binary-encounter-Bethe (BEB) theory on Hartree-Fock orbitals with an ωB97M-V threshold gives gaseous GeCl3(OCH2CF3) (name: trichloro(2,2,2-trifluoroethoxy)germane) (remark: not checked against measurements) a maximum total ionisation cross section by electron impact of 18.0 Å² and an electron energy at the peak of the ionisation cross section of 88 eV.
B2GP-PLYP-D3(BJ)//ωB97X-D3(BJ) predicts that the gas-phase dissociation GaMe2(OH) → GaMe2 + OH (remark: not checked against measurements) has a bond dissociation energy D_0 of 4.69 eV.
CCSD(T)//PBE0-D3(BJ) predicts that the gas-phase reaction InH2(NH2) → InH + NH3 (remark: not checked against measurements) has a Δ‡H at 298 K (one step) of 204.3 kJ/mol.
r2SCAN meta-GGA gives an O atom (bonded to 1 In and 2 Ga; 2.71 Å from the defect) at an O vacancy holding one H (charge -1; as H on metal; the missing O was bonded to 1 In and 2 Ga; nearest metals Ga at 1.8 Å, Ga at 1.8 Å, In at 2.1 Å, Ga at 3.6 Å and Ga at 3.6 Å) in amorphous In-Ga-Zn oxide (In:Ga:Zn = 2:3:1) (remark: not checked against measurements; a learned potential made the glass; it may ionize in a larger cell; metals trap two of the electrons, and in HSE06 such forms are almost never as stable as charge +1; without the cell's charged background, about 0.2 eV higher per unit of positive charge; with the core hole its sign may differ) an initial-state O 1s core-level binding energy shift relative to the O average in the defect-free film of -0.46 eV and an initial-state O 1s core-level binding energy shift relative to the same atom in the defect-free structure of -0.21 eV.
rev-vdW-DF2//r2SCAN+rVV10 gives the reaction Ge-H* + PCl3 → Ge-Cl* + PHCl2 on Si0.5Ge0.5(100)-2×1 surface with one hydrogen atom bonded to each end of every dimer (1.22 nm² cell) (remark: not checked against measurements; one random arrangement of the alloy) a reaction energy from the separated reactants to the adsorbed products of -0.67 eV, a reaction energy from the separated reactants to the separated products of -0.39 eV and an E_des of the gaseous product of 0.28 eV.
r2SCAN+rVV10 gives a loss peak (mostly the O-H stretch of OH bonded to Hf) in the infrared difference spectrum (after less before, reacting groups only, field normal to the surface, 20 cm-1 line width) of the step O-H* + SiMe3(NMe2) → O-SiMe3* + HNMe2 on hydroxylated (-111) surface of monoclinic HfO2 with 2.3 terminal OH/nm² and 2.3 bridging OH/nm² (1.3 nm² cell) (remark: not checked against measurements; the product may have lower forms) an integrated IR intensity of a single line as high as the loss peak, per cell of 13 km/mol.
PBEsol ΔSCF on r2SCAN+rVV10 geometries predicts that an O atom (bonded to H and C, and to 2 Mo of the surface) of intact adsorbed BuOH on Mo(110), with half a layer of O in threefold hollows (2×1) (coverage 0.89 per nm²) (remark: not checked against measurements) has a core-level O 1s binding-energy shift (relative to O bonded to H and C in gaseous BuOH, after adding the adsorbate-free surface's work function) of 0.08 eV.
RPBE//r2SCAN+rVV10 predicts that the removal of one surface atom as AlH3(g) on initially bare Al(100), after adsorbing 9.4 H per nm² (1.27 nm² cell) (remark: not checked against measurements; an upper bound) has an E_removal (easiest site found, any ligands from the surface) of 1.14 eV.
ωB97M-V//ωB97X-D3(BJ) gives gaseous LuMe2⁻ (anion of: dimethyllutetium) a multiplicity of the electronic ground state of 1.
harmonic transition-state theory on r2SCAN+rVV10//rev-vdW-DF2 gives the reaction Ir(acac)3* → Ir(CH3C(O)CC(CH3)O)(acac)2* + H* on Ir(111) precovered with 7.4 Si per nm² (1.61 nm² cell, acac: acetylacetonate) (remark: the same calculation in rev-vdW-DF2 missed its lab check on clean surfaces' barriers; may be too fast, as any rise to the separated fragments isn't counted) a log₁₀ of the forward rate constant k_f (s⁻¹) at 200 °C of 5.6, a log₁₀ of the forward rate constant k_f (s⁻¹) at 300 °C of 7.0, a log₁₀ of the forward rate constant k_f (s⁻¹) at 400 °C of 7.9 and a log10 of the reactive sticking coefficient at 300 °C of 0.0.
r2SCAN meta-GGA predicts that zirconium substituting for silicon in nickel monosilicide (space group Pnma) has a point-defect relaxation volume from a 192-site supercell calculation of 9.8 Å^3, a d_min(defect–Ni) of 2.44 angstrom, an off-centre displacement of the Zr defect atom from its site of 0.33 angstrom and a Q_Bader(Zr), defect atom of 1.62 e.
LAK on r2SCAN geometries gives a Zn atom (bonded to 4 O; 3.04 Å from the defect) at interstitial H (charge -1; as H on metal; nearest metals In at 1.8 Å, Ga at 2.7 Å, Zn at 2.9 Å, Ga at 2.9 Å and In at 2.9 Å) in amorphous InGaZnO4 (cooled at 3 K/ps) (remark: such values missed their lab check; a learned potential made the glass; usually not the lowest form at this charge; includes a lasting rearrangement of the glass) an electric quadrupole interaction constant C_Q(⁶⁷Zn) of 21.7 MHz.